Simulation summary

| Compound | Space group | System | Functional | Vacuum work function [eV] | observed |
|---|---|---|---|---|---|
| LaIrCu | Imma | (101) surface | r2SCAN meta-GGA | 2.68 | - |
| Hf$_3$O | R$\bar{3}$c | (01$\bar{1}$2) face | r2SCAN meta-GGA | 3.75 | - |
| ScZr$_2$Sb | I$\bar{4}$ | (100) face | r2SCAN meta-GGA | 3.34 | - |
| TaCo$_3$ | R$\bar{3}$m | (02$\bar{2}$1) face | r2SCAN meta-GGA | 4.71 | - |
| ZrCuSn2 | P4/nmm | (113) surface | r2SCAN meta-GGA | 4.42 | - |
| TaFeSi2 | Immm | (012) surface | r2SCAN meta-GGA | 4.29 | - |
| Lu$_2$GeTe | I4$_1$/amd | (100) face | r2SCAN+rVV10 | 3.98 | - |
| ZrB | R$\bar{3}$m | (0001) face | DFT (PBEsol) | 4.65 | ZrB (Fm-3m): work function = 4.5 eV |
| Nb$_4$CoSi | P4/mcc | (221) face, no spin | DFT (PBEsol) | 4.19 | - |
| La2Ni2Ag | Cmmm | (041) surface, no spin | r2SCAN+rVV10 | 2.78 | - |
| Ti$_3$VMo | P2$_1$/m | (301) face | r2SCAN meta-GGA | 3.41 | - |
| Co$_6$Al$_{19}$ | C2/m | (20$\bar{1}$) face, no spin | r2SCAN meta-GGA | 4.03 | - |
| B2 TiRu | Pm$\bar{3}$m | (310) face | r2SCAN meta-GGA | 3.67 | - |
| ScPtAl | Pnma | (210) face | r2SCAN meta-GGA | 3.98 | - |
| Sr$_5$YO$_6$ | C2/m | (131) face | r2SCAN meta-GGA | 3.12 | - |
| Hf$_2$Zr$_8$MnSb$_5$ | I422 | (110) face | r2SCAN meta-GGA | 3.89 | - |